Computed values

Zr$_2$PS$_2$ (space group R$\bar{3}$m), two-dimensional (2D) nanosheet, 1-layer | r2SCAN+D3(BJ) | formation energy from the elements -1.68 eV/atom
La$_4$Au$_2$Ag$_3$ (space group P$\bar{3}$m1) | r2SCAN | formation energy from the elements -0.49 eV/atom